Calculated properties

When the reaction ScCp3* → Sc(cyclo[CCHCHCHCH])Cp2* + H* on Al/Sc-terminated Al3Sc(111) precovered with 6.9 H per nm² (2.03 nm² cell) is calculated with rev-vdW-DF2 (remark: this method missed its lab check on clean surfaces' barriers; the surface itself rearranges; the search may have missed a lower arrangement of the layer; any barrier to entering the layer is left out; only an estimate, as no saddle converged), the transition-state level on the energy profile, with the gas-phase reactant as zero is -0.37 eV.
When the SiHCl$_{3}$* → SiHCl$_{2}$* + Cl* step on Co/Si-terminated CoSi(100) carrying 1.3 preadsorbed N,N'-diisopropylacetamidinate (iPr-amd) ligands per nm² (1.56 nm² cell, iPr-amd: N,N'-diisopropylacetamidinate) is calculated with optB88-vdW//rev-vdW-DF2 (remark: the same calculation in rev-vdW-DF2 missed its lab check on clean surfaces' barriers; any barrier to entering the layer is left out; the saddle is mainly another motion than the bond's breaking), the transition-state level on the energy profile, with the gas-phase reactant as zero is -0.45 eV.
We ran optB88-vdW//rev-vdW-DF2 on the bond-breaking step CH$_{3}$CH$_{2}$I* → C$_{2}$H$_{5}$* + I* on oxygen-precovered molybdenum (110), 10.7 O nm⁻² (slab cell with a surface area of 1.12 nm²) (remark: the same calculation in rev-vdW-DF2 missed its lab check on clean surfaces' barriers; the layer has a lower arrangement that the search missed; the barrier may be too high, as the path starts above the reactants' lowest state; the layer rearranges into a higher form than its reference, and a lower one may exist; any barrier to entering the layer is left out) and found that its transition-state level on the energy profile, with the gas-phase reactant as zero is -0.35 eV.
When the reaction N2H4* → 2 NH2* on Rh(211) precovered with 1.7 (MeCp) per nm² (slab cell with a surface area of 1.78 nm²) is calculated with rev-vdW-DF2 (remark: this method missed its lab check on clean surfaces' barriers; the layer has a lower arrangement that the search missed; any barrier to entering the layer is left out), the transition-state level on the energy profile, with the gas-phase reactant as zero is -1.08 eV.
When the surface reaction PtCl2(CO)2* → PtCl(CO)2* + Cl* over PtSi(011), Si-terminated, axes b < a < c, with a preadsorbed Pt density of 17.7 per nm² (surface cell area 1.58 nm²) is calculated with optB88-vdW//rev-vdW-DF2 (remark: the same calculation in rev-vdW-DF2 missed its lab check on clean surfaces' barriers; the surface itself rearranges), the transition-state level on the energy profile, with the gas-phase reactant as zero is -2.55 eV.
We ran optB88-vdW//rev-vdW-DF2 on the reaction CH3CH2I* → C2H5* + I* on Ru(0001) precovered with 5.9 Cl per nm² (1.02 nm² cell) (remark: the same calculation in rev-vdW-DF2 missed its lab check on clean surfaces' barriers; any barrier to entering the layer is left out) and found that its transition-state level on the energy profile, with the gas-phase reactant as zero is -0.24 eV.
When Ta(CH$_{3}$)$_{3}$Cl$_{2}$(ads) → Ta(CH$_{3}$)$_{2}$Cl$_{2}$(ads) + CH$_{3}$(ads) on TaSi$_{2}$(10$\bar{1}$2) (Si termination, Ta precoverage 17.7 nm⁻²) (slab cell with a surface area of 1.53 nm²) is calculated with RPBE//rev-vdW-DF2 (remark: the layer has a lower arrangement that the search missed; the surface itself rearranges; the saddle is mainly another motion than the bond's breaking), the transition-state level on the energy profile, with the gas-phase reactant as zero is -2.98 eV and the change in transition-state energy from the clean surface, with both energies relative to the gas is -4.17 eV.
We ran r2SCAN+rVV10//rev-vdW-DF2 on the decomposition of surface-bound CO$_{2}$ to surface-bound CO and O on Si-terminated Mo$_{3}$Si(110) bearing a CO precoverage of 3.0 per nm² (slab cell with a surface area of 1.35 nm²) (remark: the same calculation in rev-vdW-DF2 missed its lab check on clean surfaces' barriers; any barrier to entering the layer is left out) and found that its transition-state level on the energy profile, with the gas-phase reactant as zero is -0.07 eV.
When the elementary step H$_{2}$O$_{2}$* → OOH* + H* on CO-covered Ir(111) with 7.8 preadsorbed CO per nm² (slab cell with a surface area of 1.03 nm²) is calculated with RPBE//rev-vdW-DF2 (remark: the layer rearranges into a higher form than its reference, and a lower one may exist; any barrier to entering the layer is left out), the transition-state level on the energy profile, with the gas-phase reactant as zero is 1.21 eV.
We ran rev-vdW-DF2 on dissociation of adsorbed SiH$_{2}$I$_{2}$ into SiHI$_{2}$* and H* on Si-terminated CoSi$_{2}$(111) bearing 1.8 PF$_{3}$ per nm² (slab cell with a surface area of 1.12 nm²) (remark: this method missed its lab check on clean surfaces' barriers; any barrier to entering the layer is left out) and found that its transition-state level on the energy profile, with the gas-phase reactant as zero is -0.14 eV.
When the reaction Ti(N(CH3)2)3(Cp)* → Ti(N(CH3)2)2(Cp)* + N(CH3)2* on Si-terminated C54-TiSi2(111) precovered with 8.8 Cl per nm² (slab cell with a surface area of 1.82 nm²) is calculated with r2SCAN+rVV10//rev-vdW-DF2 (remark: the same calculation in rev-vdW-DF2 missed its lab check on clean surfaces' barriers; the surface itself rearranges; counts from the reactant's rearranged layer; the top may be too high, as its layer is in a higher form than the reactant's; may include a further rebuilding of the surface; any barrier to entering the layer is left out), the transition-state level on the energy profile, with the gas-phase reactant as zero is 0.07 eV.
When the reaction Ni(EtCp)2* → Ni(cyclo[C(CHCH3)CHCHCHCH])(EtCp)* + H* on Al/Ni-terminated NiAl(110) precovered with 1.8 CH3CH(CH2)CH3 per nm² (slab cell with a surface area of 1.64 nm²) is calculated with optB88-vdW//rev-vdW-DF2 (remark: the same calculation in rev-vdW-DF2 missed its lab check on clean surfaces' barriers; any barrier to entering the layer is left out), the transition-state level on the energy profile, with the gas-phase reactant as zero is -0.65 eV.